| formula | case | theory | remark | ⁹¹Zr nuclear quadrupole coupling constant (NQCC) [MHz] | electric field gradient asymmetry parameter |
|---|---|---|---|---|---|
| monoclinic ZrO2 | substitutional chlorine impurity at the oxygen site complexed with an interstitial hydrogen atom, charge -1, spin 1/2, on the O site with 3 Zr at a mean 2.09 Å, about C1 symmetry, nucleus: Zr with 6 O at 2.12 to 2.30 Å and 1 Cl at 2.47 Å, with the most spin | HSE06 | not checked against measurements | -27.5 | 0.70 |